Simulation summary

InScGe2O7 (C2) by r²SCAN+rVV10 -> mean electron mass 0.38 electron masses